DFT results

According to r2SCAN on HSE06 geometries, Pd on Ga's site in β-Ga2O3 in C2/m (charge 0, spin 1/2, on the Ga site with 6 O at a mean 2.00 Å, about C1 symmetry, nucleus: O with 3 Ga at 1.85 to 2.02 Å and 1 Pd at 2.23 Å, 2.23 Å from the atom with the most spin) (remark: in a test radical the isotropic part was over 25% off the all-electron value) has a ¹⁷O isotropic hyperfine coupling constant of -78.4 MHz and a ¹⁷O anisotropic HFCC A_aniso (A∥ = A_iso + 2A_aniso) of -20.6 MHz.